DFT results

## hexagonal LaIr (101̄0) surface (#194), thickness t = 15.4 Å
PET-OMAD-S (machine-learned potential) results
surface energy σ: 0.95 J m⁻²